Computed values

Within DFT (LDA), Cu2Si2S3O3 (Pmm2) (remark: doubtful: it includes the strain energy of another functional's geometry) is found to have an E_mix (ref. CuSiO3 and CuSiS3, both Pmma) of 91.55 meV atom⁻¹.

Zr2As2O (C2/m, no. 12) was studied in hybrid DFT (HSE06), where its calculated electronic band gap equals 0.00 eV.

Sr2CAs2ClBr (Cm, no. 8) was studied in DFT (r2SCAN), where its ΔHf equals -1.19 eV atom⁻¹.

Within PET-OMat-S (machine-learned potential), Ga2S2Se (Cc) is found to have a ΔHf of -0.64 eV atom⁻¹.